## (11-20) TaSiC2 surface (P3m1), 8.0 Å thick
DFT (LDA) results
WF: 4.18 eV

## (10-10) HfSiO4 surface (P6_3mc), 5.1 Å thick
HSE06@PBE results
calculated minimum direct band gap: 6.340 eV

## KRb2AgCr2O8 (P-3m1)
vdW-DF-cx results
cell volume per atom: 16.7 Å³/atom

## (10-10) wurtzite InP surface (P6_3mc), 7.2 Å thick
DFT-r2SCAN results
VBM depth below vacuum: 5.38 eV
measured: InP (F-43m): ionisation energy 5.75 eV

## CaZn2Sb2 (P-3m1)
DFT-PBEsol results
remark: doubtful: it includes the strain energy of another functional's geometry
ΔEf: -0.37 eV per atom

## Co3NiSi2 (Pm)
DFT-r2SCAN results
theoretical density: 7.694 g/cc
average nearest-neighbor distance ⟨dNN⟩: 2.297 Å
cell length a: 4.852 Å
b: 3.703 Å
length of lattice vector c: 7.009 Å
conventional-cell β: 91.04 deg

## Ti2GeO6 (C2)
DFT (LDA) results
remark: doubtful
electron band mass: 1.83 m0

## Ga2AlP2As (P3m1), Se on the As site (SeAs), substitution level 1/4
DFT-r2SCAN results
ΔE_sub: 0.66 eV